Calculated properties

Compound  Space group  System  Method  Remark  ΔE_sub [eV]
Ta₁₀Ga₆N  No. 162  germanium replacing gallium, 1 in 12  DFT (PBEsol)  -  -0.39
Ta₃W₂  No. 139  molybdenum replacing tungsten, 1 in 10  TM  doubtful: it includes the strain energy of another functional's geometry  -0.21
Y₃Zn  No. 123  copper replacing zinc, 1 in 8  r2SCAN+SOC  doubtful: it includes the strain energy of another functional's geometry  0.42
Mn₂Al  No. 139  cobalt replacing manganese, 1 in 18  DFT-LDA  doubtful: it includes the strain energy of another functional's geometry  0.21
Sn₃Sb₂Se₆  No. 162  copper replacing tin (site 2 of 2), 1 in 9  MS-B86bl  doubtful: it includes the strain energy of another functional's geometry  1.04
NbWIr₆  No. 187  titanium replacing tungsten, 1 in 6  DFT (PBEsol)  -  -1.58
BaMg2SbBi  P3m1  Sn substituting for Sb, 1 in 9  PBEsol+D3(BJ)  doubtful: it includes the strain energy of another functional's geometry  1.29
MgCdTe₂  No. 1  silver replacing cadmium (site 1 of 2), 1 in 8  r2SCAN+D3(BJ)  doubtful: it includes the strain energy of another functional's geometry  1.82
Cd₂Hg₄Se₃Te₃  No. 8  lithium replacing mercury (next to 2 Se and 2 Te), 1 in 12  r2SCAN+SOC  doubtful: it includes the strain energy of another functional's geometry  -1.16
Sr₂Pd₄ZnSi₃  No. 115  antimony replacing silicon (4-fold site), 1 in 12  HSE06 hybrid DFT  -  -0.69
La₂BiO₂  No. 139  chlorine replacing oxygen, 1 in 10  DFT-LDA  -  3.35
Pd₃Bi  No. 51  silicon replacing bismuth (site 2 of 2), 1 in 8  r2SCAN meta-GGA  -  -0.37
A15 Nb₃Rh  -  molybdenum replacing niobium, 1 in 24  PET-MAD-S 1.6 (machine-learned potential)  -  0.23
La3BiO  R-3m  S substituting for O, 1 in 9  DFT-LDA  doubtful: it includes the strain energy of another functional's geometry  2.80
Sr4GaSi3  Pmm2  Al substituting for Si (site 1 of 3), 1 in 12  AM05  doubtful: it includes the strain energy of another functional's geometry  0.63
Pd₃Ag₇  No. 2  cadmium replacing silver (site 3 of 4), 1 in 21  r2SCAN meta-GGA  -  -0.61